Computed values

We ran DFT-PBE on the (001) face of titanium nitride (18.8 Å thick film) and found that its work function Φ is 2.8 eV. Measurements on TiN (Fm-3m) find a work function of 4.6 eV.
When As on the Se site (site 3 of 3) in a sheet of In2Ga2Se3Te (dopant: As, 16.7%) is calculated with HSE06+D3(BJ) (remark: doubtful), the work function Φ is 5.5 eV.